First-principles data

## Al3Rh2Sc (space group P6/mmm)
r²SCAN results
magnetic moment per atom: 0.00 Bohr magnetons per atom

## CrPSe3 (space group P-1)
r²SCAN+rVV10 results
magnetic moment per atom: 0.60 Bohr magnetons per atom

## RbNaCdSe2 (space group P3m1)
r²SCAN+rVV10 results
magnetic moment per atom: 0.00 Bohr magnetons per atom

## CsNb3O10Pb2 (space group P4/mmm)
GGA-PBE results
magnetic moment per atom: 0.00 Bohr magnetons per atom